A Cu–Mg defect pair (CuZn–MgZn) in zincite (zinc(II) oxide) (charge +1, spin 1, about C1 symmetry, nucleus: Cu with 4 O at 1.89 to 1.90 Å, part of the defect and with the most spin) was studied in DD-PBE0 on HSE06 geometries (remark: not checked against measurements), where its copper-63 quadrupolar coupling constant equals -60.2 MHz.

Within r2SCAN on HSE06 geometries, N on O's site next to interstitial Cu in α-Al2O3 (R-3c) (charge -1, spin 1/2, about C1 symmetry, nucleus: Cu with 1 N at 1.93 Å, 3 O at 2.01 to 2.29 Å and 2 Al at 2.12 to 2.25 Å, part of the defect, 2.12 Å from the atom with the most spin) (remark: not checked against measurements; this charge is never the stable one) is found to have a copper-63 quadrupolar coupling constant of 55.2 MHz.

Within r2SCAN on HSE06 geometries, substitutional Cu on the Mg site (CuMg) in B1 magnesia (charge +1, spin 1, about Oh symmetry, nucleus: Cu with 6 O at 2.03 Å, part of the defect and with the most spin) (remark: not checked against measurements) is found to have a copper-63 quadrupolar coupling constant of 0.00 MHz.

An Y–Cu defect pair (Y$_\text{Hf}$–Cu$_\text{i}$) in monoclinic hafnia (P2$_{1}$/c, No. 14) (charge +1, spin 1/2, about C1 symmetry, nucleus: Cu with 4 O at 1.90 to 1.92 Å and 2 Hf at 2.55 Å, part of the defect and with the most spin) was studied in PBEsol on HSE06 geometries (remark: not checked against measurements), where its copper-63 quadrupolar coupling constant equals -11.7 MHz.